First-principles data

At the r²SCAN+SOC level, Nb4B2SnTe [P-6m2] (uniaxial strain ε = -1.2% along [11-20]) shows a theoretical band gap of 0.0 eV. At the DFT-LDA level, Ti4Al3 [P6/mmm] shows a formation energy per atom of -0.4 eV/atom.